DFT results

Formula  Space group  System  expt.  Theory  Remark  Result
Si: silicon with 3 H added, structure 911dc1  -  -  -  Ours   (PBEsol)  -  energy change from the start -0.47 eV
LiYS₂  P3̄m1, #164  face: (0 0 1)  -  PET-OMat, on slabs that it relaxed and DFT didn't  -  weighted surface energy of the Wulff shape (slabs relaxed by MLIP only) 0.42 J/m2; percentage of total facet area on the dominant form of the equilibrium habit, from slabs relaxed by a machine-learned force field (MLFF) alone 44 %; flatness of the Wulff polyhedron from surface slabs optimised solely by an ML potential 1.24; equilibrium crystal shape (ECS) elongation from MLIP-only slab relaxations 1; sphericity Ψ of the Wulff construction from MLIP-relaxed slabs without DFT relaxation 0.87; fraction of the equilibrium crystal shape covered by {001} facets, from slabs relaxed only with a machine-learned potential 4 %
La₃PtGe₂  Pnma, #62  (1 0 0) face  -  r²SCAN  -  surface energy 0.97 J/m2
TlNdTe₄  P4/nbm, #125  -  -  r²SCAN+rVV10  -  mass density 7.00 g/cm^3; energy above the convex hull of competing phases 13 meV per atom
Tm₃Ni₂In₄  P3̄m1, #164  -  -  r²SCAN  -  volume per atom 21.3 Å3/atom
Sr₅La₇Cu₁₂O₃₆  C2, #5  Va_{O}⁰, μ_O at the O-rich limit  -  r²SCAN  -  formation energy E_f 0.10 eV
LaPt₃  Pm3̄m, #221  (2 2 1) face, alternative slab cut  -  r²SCAN  -  surface energy 1.40 J/m2
rock-salt zirconium(III) nitride  Fm3̄m, #225  -  formation enthalpy -87 kcal/mol, or -1.89 eV/atom (298 K)  r²SCAN  -  ΔHf -1.94 eV atom⁻¹
SnS, doped with 10^18.3 cm⁻³ Na, grown at 400 °C with anion share 1 and 10^−2.5 bar of hydrogen, annealed at 275 °C  -  -  -  VASP (PBEsol)  hydrogen from H2 or its compound with the anion, whichever gives it the lower chemical potential  decimal logarithm of the hole number density per cubic centimetre 19.39; supersaturation expressed as a chemical potential difference -0.446 eV
CuI with Li impurities at 10^15.1 cm⁻³, grown at 280 °C under conditions corresponding to 0.86 on a scale from anion-poor (0) to anion-rich (1)  -  -  -  HSE (33% exact exchange) with PBEsol spin-orbit shift  -  acceptor ionization energy 0.150 eV
Pb₃Cu₂Si₂S₈  C2, #5  (0 0 1) face, against: CdTe  -  r²SCAN+rVV10  -  ionisation potential from a semi-local functional 4.57 eV; semilocal EA 3.21 eV
Co₂NiGa₃  R3m, #160  -  -  r²SCAN  the magnetic order is undecided  net magnetic moment μ 0.00 Bohr magnetons per atom
LiY2CI2  P-3m1  -  -  r²SCAN  -  net magnetic moment μ 0.00 Bohr magnetons per atom
SmFe2B2  Fddd  -  -  r²SCAN  -  mass density 7.35 g/cm^3; energy above the convex hull of competing phases 127 meV per atom; Fermi-level density of states 0.48 per eV per atom
ErSeI  Pmmn, #59  -  -  HSE  4f levels left out  calculated electronic band gap 2.94 eV
LiAu(IO3)4  C2  -  -  HSE  -  calculated electronic band gap 3.65 eV
RhTeCl  Pmmn, #59  -  -  r²SCAN+rVV10  -  layer exfoliation energy 20.9 meV Å⁻²
RaNi₂As₂  I4/mmm, #139  (0 0 1) face, non-spin-polarized  -  r²SCAN  -  work function φ 1.55 eV
Zr₂AlSi  Amm2, #38  -  -  r²SCAN  -  mass density 5.25 g/cm^3; energy above the convex hull of competing phases 25 meV per atom; cohesive energy (E_coh) 5.69 eV atom⁻¹; Fermi-level density of states 0.48 per eV per atom
FeSb2  Pnnm  -  formation enthalpy -15.1 kJ/mol (298 K)  r²SCAN  -  ΔHf 0.07 eV atom⁻¹
ZnHfS3  Pnma  -  -  r²SCAN  -  ΔHf -1.40 eV atom⁻¹
marcasite iron ditelluride  Pnnm, #58  (1 0 0) face, non-spin-polarized  -  r²SCAN+rVV10  -  work function φ 5.01 eV
LiSb2Te4  R3m  -  -  r²SCAN  -  ΔHf -0.21 eV atom⁻¹
SrIrO₃ on AO-terminated BaZrO₃ under +0% strain  -  -  -  GGA-PBEsol  -  work of separation per unit area 3.55 J/m2
yttrium oxytungstate (Y₂WO₆)  P4̄2₁m, #113  -  -  r²SCAN  -  energy above the convex hull of competing phases 35 meV per atom
Sn in the Ge(001) surface at a strain of −3% and Bi chemical potential Δμ = −0.25 eV  -  -  -  VASP (PBE)  -  γ_surf 0.561 J/m2; mean surface stress τ -0.410 N/m; distance in chemical potential to a phase boundary 0.25 eV; energy of the segregated relative to the unsegregated state -0.172 eV
SrCa₄O₅  R3̄m, #166  -  -  an optimally tuned hybrid with spin-orbit coupling  -  calculated electronic band gap 6.06 eV
PtGa₃  Cmcm, #63  -  -  r²SCAN  -  calculated electronic band gap 0.00 eV
Sc₂Sb  P4/nmm, #129  -  -  GGA-PBE  -  highest magnetic moment on any atom 0.25 Bohr magnetons; Js 0.05 T; magnitude of the spin polarization at the Fermi level 14 %; energy gain of the FM state over the most stable alternative spin configuration 1 meV per magnetic atom
AgTe₃  Im3̄m, #229  -  -  r²SCAN+rVV10  -  ΔHf -0.01 eV atom⁻¹
WSe₂ doped to 10^17.1 cm⁻³ with niobium, grown at 600 °C in 10^−3.5 bar of hydrogen with the anion chemical potential a fraction 0.3 of the way from the anion-poor to the anion-rich limit, and subsequently annealed at 425 °C  -  -  -  VASP (PBEsol)  -  decimal logarithm of the hole number density per cubic centimetre 17.02; acceptor ionization energy 0.0789 eV; supersaturation expressed as a chemical potential difference -1.19 eV
InAs/In₂PAs heterostructure with a cation-first interface and +1% strain in In₂PAs  -  -  -  Ours   (LDA)  positive if it keeps its carrier in the second material  valence-band discontinuity ΔEV -0.136 eV; conduction band discontinuity -0.268 eV